Compound	Space group	System	Method	Result
ordered Sn0.1Ge0.2Si0.7	R3m	-	PET-OMat-S (machine-learned potential)	lowest optical phonon at the zone centre (negative if imaginary) 50.85 cm⁻¹; mean lattice thermal conductivity at 300 K 30.26 W/(m K); lattice thermal conductivity across the c axis at 300 K 38.64 W/(m K); lattice thermal conductivity along the c axis at 300 K 13.50 W/(m K); mean lattice thermal conductivity at 300 K with a single isotope of each element 34.33 W/(m K)
Ta2CrMn2V	C2/m	-	PET-OMat-S (machine-learned potential)	lowest optical phonon at the zone centre (negative if imaginary) 143.9 cm⁻¹
TiC	P-6m2	-	DFT-PBEsol	lowest optical phonon at the zone centre (negative if imaginary) 246.3 cm⁻¹
ordered Mg1.75Zn0.25Sn	P-43m	on the lattice of Mg7ZnGe4	DFT-r2SCAN	lowest optical phonon at the zone centre (negative if imaginary) 53.29 cm⁻¹